Formula, Symmetry, Case, Theory, Result
Cd2OS (010), "Cm, monoclinic", 9.7-Å-thick slab, PBEsol, CBM depth below vacuum 4.85 eV
ZnMg3Hg2SSe5, "Cm, monoclinic", -, PET-OMAD-S (machine-learned potential), incompressibility 50 GPa